First-principles data

* corundum (aluminum oxide), C_Al-C_Al pair, charge +4, Ci symmetry, local vibrational mode: the 6th highest of 6, mostly of atoms other than the defect's C and C: r²SCAN KE(O)/KE(mode) for O at 1.32 Å from defect C (maximum over 4 such atoms) 0.17, fractional contribution to the mode's kinetic energy from the 2nd largest contributor of 4 oxygen atoms 1.32 Å from the defect's carbon 0.17, mode kinetic energy fraction on O at 1.32 Å from the defect C atom (3rd highest value among 4 such neighbors) 0.17, 4th largest fractional contribution to the kinetic energy of the mode among the 4 oxygen atoms 1.32 Å from the defect's carbon atom 0.16, mode kinetic energy fraction on O at 1.26 Å from the defect C atom (higher value of 2 such neighbors) 0.14, fraction of the mode's kinetic energy on an O atom 1.26 Å from the defect's C (smaller fraction of 2 such atoms) 0.14